## K₂AuP in Cmcm
r2SCAN and r2SCAN+rVV10 results
ε_inf: 6.32
lattice contribution to the static dielectric constant: 4.84
optical index n: 2.51
birefringence δ: 0.801
sub-bandgap reflectance: 0.186
αel: 16.6 Å³ per formula unit

## SrMg2As2 in P-3m1
r2SCAN and r2SCAN+rVV10 results
ε_inf: 7.44
lattice contribution to the static dielectric constant: 5.54
optical index n: 2.73
birefringence δ: 0.026
sub-bandgap reflectance: 0.215
αel: 20.2 Å³ per formula unit